Simulation summary

B2GP-PLYP-D3(BJ)//ωB97X-D3(BJ) run on gas-phase dissociation GeCl3(NHMe) → GeCl3 + NHMe (remark: not checked against measurements) finished: bond dissociation energy at 0 K = 3.36 eV
TASK on r2SCAN geometries run on Si (Fd-3m) with Ga on 0.781% of the Si sites (3.9×10²⁰ cm⁻³), periodic array of neutral dopants, at the undoped r2SCAN lattice, no spin-orbit coupling (remark: not checked against measurements) finished: Fermi level below the valence band edge (undoped host with as many holes in rigid bands) = 0.187 eV, density of states at the Fermi level (undoped host with as many holes in rigid bands) = 3.2e+21 per eV per cm³
HSE06 on r2SCAN geometries run on low-density a-InGaZnO4 (ρ = 4.75 g/cm³), O atom (bonded to 2 In, 1 Ga and 1 Zn; 3.40 Å from the defect) at an O vacancy (charge 0; the missing O was bonded to 2 In and 1 Ga; nearest metals Ga at 1.9 Å, In at 1.9 Å, In at 2.4 Å, Zn at 3.3 Å and Zn at 3.4 Å) (remark: such values missed their lab check; a learned potential made the glass; the structure isn't a minimum in HSE06) finished: quadrupole coupling C_Q of ¹⁷O = 1.28 MHz
HSE06 on r2SCAN geometries run on non-crystalline In–Ga–Zn oxide with [In]:[Ga]:[Zn] = 5:1:6, O atom (bonded to 1 Ga and 3 Zn; 2.76 Å from the defect) at an O vacancy holding one H (charge -1; as H on metal; the missing O was bonded to 1 In, 1 Ga and 1 Zn; nearest metals Ga at 1.6 Å, In at 2.2 Å, Zn at 2.9 Å, In at 3.3 Å and In at 3.5 Å) (remark: such values missed their lab check; a learned potential made the glass; it may ionize in a larger cell; metals trap two of the electrons, and in HSE06 such forms are almost never as stable as charge +1) finished: quadrupole coupling C_Q of ¹⁷O = 3.85 MHz
scalar-relativistic r2SCAN run on single gas-phase pair of neutral Rb and Pt atoms, lowest electronic state found, the interaction energy over the bare nuclei's repulsion (remark: not checked against measurements; lacks spin-orbit coupling, which matters here) finished: screening function (1.8 Å apart) = 0.000147, screening function (2 Å apart) = -1.37e-05, screening function (2.2 Å apart) = -8.56e-05
r2SCAN + defect scattering theory run on Al3Ti [I4/mmm], interstitial C, D022 structure (remark: not checked against measurements) finished: residual resistivity in the dilute limit (averaged over directions) = 4.76 μΩ cm per at.%, residual resistivity in the dilute limit (along a) = 4.27 μΩ cm per at.%, residual resistivity in the dilute limit (along c) = 5.76 μΩ cm per at.%
RPBE run on AlN [P6_3mc, hexagonal], ordered alloy with Sc substituting for 1 of 4 Al atoms, wurtzite structure, neutral Al3ScN4 cell of symmetry P3m1, Sc fills whole (0001) planes, in shear on (10-10) along [-12-10], other stresses relaxed finished: true shear stress (at 1.4% shear strain) = 1.36 GPa, true shear stress (at 3.5% shear strain) = 3.37 GPa, true shear stress (at 7% shear strain) = 6.50 GPa, true shear stress (at 10.5% shear strain) = 9.15 GPa, true shear stress (at 14% shear strain) = 11.2 GPa, true shear stress (at 17.5% shear strain) = 12.5 GPa
HSE06 hybrid DFT run on Mg on In's site near the interface of amorphous Al2O3 on bixbyite In2O3(001), 3.8 Å into the bixbyite In2O3 from interface 1 (remark: one site in one model; a metastable level; this method missed its lab check) finished: transition level above valence band of bixbyite In2O3 (+1/0) = 1.28 eV, transition level above valence band of bixbyite In2O3 (0/-1) = 0.74 eV
r2SCAN-D4/SMD//B3LYP-D4 run on aqueous cleavage of the Si-H bond of Si(OH)-H on an edge of a ten-atom cage cut from silicon and capped with H, as on a (100) face (a cluster model of silicon) by F⁻, 3 further explicit waters, etchant at 1 mol/L, associative path (remark: this method missed its lab check) finished: Gibbs energy barrier at 25 °C (largest rise from the reactants or any minimum reached first) = 66.7 kJ/mol, log10 of the Eyring rate per bond in s⁻¹ (25 °C, 1 mol/L of etchant) = 1.1
r2SCAN meta-GGA run on non-crystalline In–Ga–Zn oxide with [In]:[Ga]:[Zn] = 2:1:2, O atom (bonded to 2 In and 2 Zn at 1.97 to 2.19 Å), defect-free, quenched sample 1 (remark: such values missed their lab check; a learned potential made the glass) finished: quadrupole coupling C_Q of ¹⁷O = -2.09 MHz, field-gradient asymmetry η = 0.10
B3LYP-D4/C-PCM run on intermediate in the aqueous cleavage of the Si-Si bond of Si(SiH3)(OH)2-SiH3 (a cluster model of silicon) by HF with H3O⁺, 3 further explicit waters, etchant at 1 mol/L, its parts already together, associative path; at this point: adduct finished: Si-Si distance (bond to the leaving group) = 2.477 Å, Si-F distance (new bond) = 1.766 Å, angle between the new bond and the bond to the leaving group = 179 degrees
rev-vdW-DF2//r2SCAN+rVV10 run on clean Ge(001)-2x1, reaction BH3(g) → BH2* + H* (dissociative adsorption; BH2 goes to the B atom and H to the Ge atom) at the two atoms of one dimer (bare Ge and bare B), 2.56 nm² cell (remark: r2SCAN+rVV10 missed its lab check on barriers; a higher saddle may lie on the way; a lower path may exist; the saddle covers only a later part of the step) finished: activation barrier (from the adsorbed state) = 0.62 eV, transition-state energy (relative to the separated reactants) = -1.27 eV, reverse barrier = 0.13 eV